DFT results

With r2SCAN + Boltzmann transport, we obtain for atomically smooth, adsorbate-free Zr-terminated Zr₄Al₃(10-10) in the P6/mmm structure (cleavage plane chosen to leave the surface layer 0.79 Å above the adjacent (Al) layer, primitive (1×1) cell) (remark: this method missed its lab check on pure metals) a 1 - p (0 for a specular surface) of 0.206, a thickness-normalized surface resistivity contribution, Δρ·t per surface, thick film, current-direction average of 5.54 μΩ cm nm, a Δρ·d per surface, thick-film limit, I ∥ [0001] of 0.96 μΩ cm nm, a Δρ·d per surface, thick-film limit, I ∥ [1-210] of 10.12 μΩ cm nm, a surface diffuseness 1 − p of the unrelaxed structure (0 = fully specular) of 0.172 and a slope of film resistivity versus inverse thickness per surface, thick-film limit, if surface scattering were fully diffuse of 26.85 μΩ cm nm.
Calculations on the transition-state structure for N diffusing into Al₃Sc(111) (Al/Sc termination) (1.1 N/nm², most stable surface site ↔ most stable subsurface site within the top 2.15 Å) with rev-vdW-DF2 yield a wavenumber ν̃ of the lower of two localised N modes across the path in a static lattice of 492 cm^-1 and a ν⊥(N) (higher of two modes perpendicular to the path, fixed host) of 595 cm^-1.
Calculations on an O atom (bonded to 3 In and 1 Zn; to 2 In and 1 Zn without the defect; 3.01 Å from the defect) at an O vacancy holding one H (charge +1; as H on metal; the missing O was bonded to 2 In and 1 Zn; nearest metals In at 2.0 Å, Zn at 2.1 Å, In at 2.2 Å, In at 3.1 Å and Zn at 3.7 Å) in indium zinc oxide (amorphous, 1 In per 1 Zn) with LAK on r2SCAN geometries (remark: such values missed their lab check; a learned potential made the glass) yield a ¹⁷O quadrupole coupling C_Q (eQV_zz/h) of 1.38 MHz.
With DFT (r2SCAN), we obtain for interstitial C at the metastable form of the coincidence interface of Si-terminated NiSi2(111) with N-terminated TiN(111) (one solute atom per 0.88 nm², matched at 7:12 surface cells, rotated by 10.9°, TiN strained by -2.8% and -2.8%) (remark: not checked against measurements; an idealized interface, with no sites tried inside the TiN; the clean interface may be only metastable; the conductor would break within itself first; the fracture surfaces are metastable) an interstitial-solute segregation energy to the NiSi₂ fracture surface from bulk NiSi₂ (negative for favorable segregation) of -2.08 eV.
With ωB97M-V//ωB97X-D3(BJ), we obtain for the gas-phase dissociative electron attachment e⁻ + NiPr2 → NiPr + iPr⁻ (parent molecule: diisopropylaminyl radical) (remark: not checked against measurements) a thermochemical threshold Eth(0 K) of 3.36 eV.
Calculations on the reaction [C4H10O3P]H* + Hf(NEtMe)4 → [C4H10O3P]Hf(NEtMe)3* + HNEtMe (Hf(NEtMe)4 = tetrakis(ethylmethylamido)hafnium) at a full inhibitor layer of butylphosphonic acid (bound by BuPO3H2 + OH* → PC4H10O3* + H2O; 3.3 per nm²) on amorphous HfO2 with 6.7 OH per nm² (1.19 nm² cell, gas at 10 Pa) with transition-state theory on r2SCAN+rVV10 (remark: not checked against measurements; from a constrained structure, not a true saddle; one patch of a glass that a learned potential made; with estimated vibrations) yield an Arrhenius Ea of the reaction from the adsorbed state at 250 °C of 0.49 eV, a log10 of the forward prefactor in s⁻¹ at 250 °C, with the adsorbed state as the initial state of 9.4, a log10(k/s⁻¹) from the adsorbed state at 250 °C of 4.6, a log10 of the back-reaction rate constant in s⁻¹ at 250 °C of 1.6 and a log10 of the reactive sticking probability at 250 °C of -9.2.
Calculations on an N vacancy close to the Si₃N₄/GaN interface for the two polar orientations of GaN (amorphous Si₃N₄ on GaN(000-1) (N face), interface no. 2, 1.4 Å from the interface into the Si₃N₄, site with 3 Si nearest neighbours) with hybrid DFT (HSE06) (remark: one site in one model) yield a total spin magnetization in charge state +1 of 0.00 μ_B and a minimum silicon–silicon separation across the vacancy in the +1 charge state of 2.38 Å.
With a mean-field microkinetic model on rev-vdW-DF2 (worse than guessing on published processes), we obtain for thermal atomic layer deposition of WSi₂ from WBr₅ followed by SiH₃Cl on the Si-terminated (112) surface of tetragonal WSi₂ (doses: 10 Pa for 2 s then 100 Pa for 10 s, with 5 s purges) (remark: this model missed its lab check; growth from the precursor alone may be false; some by-products' volatility is assumed; whether it grows is reversed if a metal atom can join or leave the film with one halogen; saturation is unsure, as dense layers rebuild the surface; by-products leave only because the model's crowding weakens their binding; self-limited growth; the amount may depend on the film's assumed reach) a net Si loading per cycle at T = 400 °C of 11 atoms/nm² and a net W loading per cycle at T = 400 °C of 5.3 atoms/nm².